Simulation summary

PdP2 (C2/c, no. 15)
functional: PBEsol
mean distance from the Pd site to its 4 nearest neighbours: 2.330 Å